{"formula": "WV2N", "sg": "C2/m", "xc": "r²SCAN+SOC", "density of states within about 0.2 eV of the Fermi level [states/eV per atom]": 0.658, "mean Fermi velocity [10⁵ m/s]": 3.864}
{"formula": "Sc2CuAl3", "sg": "R-3m", "xc": "HSE06", "calculated band gap [eV]": 0.0}